* C5H10CdN4O4S2 [P212121]: mTASK hole eff. mass (directional harmonic avg.) 6.380 mₑ
* CdSnCl₆ [P312, #149]: r2SCAN meta-GGA hole eff. mass (directional harmonic avg.) 1.344 mₑ, Hill shear modulus 15.64 GPa, aggregate Young's modulus Y (VRH) 40.96 GPa, C11 54.81 GPa, C12 24.14 GPa
* C30H20OS [P-1]: TM (remark: doubtful) hole eff. mass (directional harmonic avg.) 3.143 mₑ
* BeHg₂Te₃ [Cmc2₁, #36]: TASK hole eff. mass (directional harmonic avg.) 0.208 mₑ, median optical transition energy 3.759 eV
* SiGe₇ [P4̄m2, #115], pressure: 3 GPa: rSCAN hole eff. mass (directional harmonic avg.) 0.104 mₑ
* MgSiS₃ [C2/c, #15]: r²SCAN+rVV10 hole eff. mass (directional harmonic avg.) 1.117 mₑ
* Ga₇AlTeSe₇ [P3m1, #156]: DFT-LDA hole eff. mass (directional harmonic avg.) 0.267 mₑ
* H₂CdF₄ [C2/m, #12], pressure: 7.5 GPa: optB88-vdW hole eff. mass (directional harmonic avg.) 2.738 mₑ
* CsNa2P [R-3m]: rMGGAC hole eff. mass (directional harmonic avg.) 0.580 mₑ
* monoclinic benzene (C6H6) [P21/c], at 3 GPa: DFT-LDA (remark: doubtful) hole eff. mass (directional harmonic avg.) 1.778 mₑ
* M'-lutetium tantalate, ε_biax = -1.5% in the (010) plane: DFT (PBEsol) hole eff. mass (directional harmonic avg.) 2.054 mₑ, median optical transition energy 8.558 eV, elastic strain energy 6.423 meV per atom, average of the two in-plane principal stresses (tension taken as positive) -5.642 GPa
* Ruddlesden-Popper strontium orthotitanate: DFT-LDA hole eff. mass (directional harmonic avg.) 1.461 mₑ
* Na2Li2SrP2 [R-3m]: r2SCAN meta-GGA (remark: doubtful) hole eff. mass (directional harmonic avg.) 0.490 mₑ
* C₄H₈N₁₀O₈ [P1̄, #2], ε_biax = +3% in the (001) plane: r²SCAN+D3(BJ) (remark: doubtful) hole eff. mass (directional harmonic avg.) 6.518 mₑ
* C22H18O2 [P-1], at 1 GPa: DFT-LDA (remark: doubtful) hole eff. mass (directional harmonic avg.) 3.438 mₑ
* Na₄KI₅ [R3̄m, #166], fixed Na₄AgI₅ cell: r2SCAN meta-GGA hole eff. mass (directional harmonic avg.) 1.003 mₑ
* TlMgSbBr₆ [P3̄1m, #162]: DFT (PBEsol) (remark: doubtful: it relaxed to a cell whose proportions differ from the given one's by over 8%) hole eff. mass (directional harmonic avg.) 1.479 mₑ, Hill shear modulus 3.75 GPa, aggregate Young's modulus Y (VRH) 9.92 GPa, ω_max(Γ) of the simulation cell 278.7 1/cm, energy relative to the ordered P312 structure 33.30 meV per atom, VRH Poisson's ratio 0.322
* CO₂ (carbon dioxide) [Pnma, #62], pressure: 1 GPa: rev-vdW-DF2 hole eff. mass (directional harmonic avg.) 3.527 mₑ
* Ag₂ZnSiSSe₃ [Cm, #8], ε_biax = +2.4% in the (001) plane: mTASK (remark: doubtful) hole eff. mass (directional harmonic avg.) 0.683 mₑ
* Rb2NbO3F [I4mm]: BLYP hole eff. mass (directional harmonic avg.) 1.711 mₑ
* CsRbAg₆Te₄ [C2/m, #12], +0.8% uniaxial deformation along [001]: r2SCAN meta-GGA (remark: doubtful: the result may have an error that comes from the set-up or the analysis) hole eff. mass (directional harmonic avg.) 0.559 mₑ
* BiScO₃ (bismuth scandate) [R3m, #160]: DFT (PBEsol) hole eff. mass (directional harmonic avg.) 2.572 mₑ
* Xe (xenon) [P6₃/mmc, #194], pressure: 3 GPa: DFT-LDA hole eff. mass (directional harmonic avg.) 0.803 mₑ
* KYbBr₃ [Pm3̄m, #221], ε_biax = -0.75% in the (111) plane: DFT (PBEsol) (remark: doubtful) hole eff. mass (directional harmonic avg.) 1.273 mₑ
* PPbF₇ [P1̄, #2]: HISS (remark: doubtful) hole eff. mass (directional harmonic avg.) 3.847 mₑ
* HfTe₂I₂ [P1̄, #2]: r²SCAN+D3(BJ) hole eff. mass (directional harmonic avg.) 0.931 mₑ
* C₂H₇NS [Cc, #9], pressure: 3 GPa: TASK hole eff. mass (directional harmonic avg.) 1.163 mₑ
* Cd₂GeO₄ (cadmium orthogermanate) [I4/mmm, #139]: r2SCAN meta-GGA (remark: doubtful) hole eff. mass (directional harmonic avg.) 1.631 mₑ
* C₆H₁₁AuCl₂S₃ [P2₁2₁2₁, #19], +1% uniaxial deformation along [001]: rVV10 hole eff. mass (directional harmonic avg.) 4.944 mₑ, elastic strain energy 0.062 meV per atom, tension-positive uniaxial stress 0.163 GPa
* thiogallate-type cadmium aluminum selenide, ε_biax = +1.6% in the (001) plane: r2SCAN meta-GGA (remark: doubtful) hole eff. mass (directional harmonic avg.) 1.270 mₑ
* wurtzite boron phosphide, applied [11̄00]–[112̄0] shear of +4.5%: mBEEF hole eff. mass (directional harmonic avg.) 0.354 mₑ, elastic strain energy 13.88 meV per atom, shearing stress (τ) 8.584 GPa
* Sr₂BiTaO₆ [Fm3̄m, #225], fixed Ba₂BiTaO₆ cell: DFT (PBEsol) hole eff. mass (directional harmonic avg.) 0.351 mₑ